QSGW run on aluminum oxybromide (AlOBr) (space group Pmmn) finished: least direct gap by QSGW = 8.09 eV
QSGW run on Ba2NI (space group P-3m1) finished: least direct gap by QSGW = 3.20 eV
QSGW run on famatinite-type InGa3P4 (space group I-42m) finished: least direct gap by QSGW = 2.63 eV
QSGW run on PbAs2O6 (space group P-31m) finished: least direct gap by QSGW = 5.87 eV
QSGW run on LiBr3·2H2O (space group P2/m) finished: least direct gap by QSGW = 5.28 eV